We ran a mean-field microkinetic model on rev-vdW-DF2 (worse than guessing on published processes) on thermal atomic layer deposition of Ir on Ir(111) from Ir(acac)(CO)2 and (CH3)2NNH2, with the metal precursor dosed first (doses: 10 Pa for 2 s then 100 Pa for 10 s, with 5 s purges, acac: acetylacetonate) (remark: this model missed its lab check; the model has no sink for the precursor's carbon, so any that stays limits growth; self-limited growth, with solid C favoured) and found that its net Ir GPC at 200 °C is 0.23 atoms/nm² and its net Ir GPC at 300 °C is 4.3 atoms/nm².